r2SCAN gives Be4Si3CN8 (space group P1) a density of 3.25 g/cm³, an energy above competing phases of 89 meV/atom and a cohesive energy of 5.80 eV/atom.

r2SCAN gives Ta2RhZn (space group P4/mmm) a density of 13.92 g/cm³, an energy above competing phases of 29 meV/atom, a cohesive energy of 6.07 eV/atom and a states at Fermi level of 0.47 per eV per atom.

r2SCAN gives MnGaPo2 (space group P2_1/m) a density of 6.62 g/cm³, an energy above competing phases of 23 meV/atom, a cohesive energy of 2.88 eV/atom and a states at Fermi level of 0.04 per eV per atom.

r2SCAN predicts that BeNi4Al6SiO16 (space group I-42d) has a density of 4.55 g/cm³, an energy above competing phases of 38 meV/atom and a cohesive energy of 5.98 eV/atom.

SCAN gives SbSiTe3 (space group R-3) a density of 5.29 g/cm³.

r2SCAN predicts that Ge2SiO6 (space group P-42_1m) has a density of 5.65 g/cm³ and a cohesive energy of 5.43 eV/atom.

r2SCAN+rVV10 predicts that AuAl2TiS5 (space group Pc) has a density of 4.39 g/cm³, an energy above competing phases of 52 meV/atom, a cohesive energy of 4.66 eV/atom and a states at Fermi level of 0.14 per eV per atom.

r2SCAN gives Rh3O5(OH) (space group Pmn21) a density of 7.11 g/cm³, a cohesive energy of 4.54 eV/atom and a states at Fermi level of 0.172 per eV per atom.

r2SCAN predicts that Ba3ScInN4 (space group C2/c) has a density of 4.72 g/cm³, an energy above competing phases of 106 meV/atom, a cohesive energy of 4.41 eV/atom and a states at Fermi level of 0.22 per eV per atom.

r2SCAN predicts that Fe8Ge2Si9 (space group P4/mmm) has a density of 6.35 g/cm³, an energy above competing phases of 61 meV/atom, a cohesive energy of 4.77 eV/atom and a states at Fermi level of 0.14 per eV per atom.

r2SCAN+rVV10 gives Al2O2(CO3) (space group Pca2_1) a density of 2.96 g/cm³, an energy above competing phases of -1 meV/atom and a cohesive energy of 6.31 eV/atom.

r2SCAN+rVV10 gives PtI2Br2 (space group Cmmm) a density of 6.76 g/cm³, an energy above competing phases of -16 meV/atom and a cohesive energy of 2.66 eV/atom.